CdHg2STe2 in P3m1 by PBEsol -> atomic volume 31.3 Å3/atom
CMoTi in P3m1 by rev-vdW-DF2 -> atomic volume 12.5 Å3/atom
Ga7P3Sb4 in Imm2 by PBE -> atomic volume 25.8 Å3/atom
SnSiGe2 in R3m by SCAN -> atomic volume 24.9 Å3/atom